1. Cu9Ga5Y3Zn (space group C2/c), large pair separation: HSE (remark: doubtful: it includes the strain energy of another functional's geometry) pair interaction energy E_int (negative values indicate attraction) 0.006 eV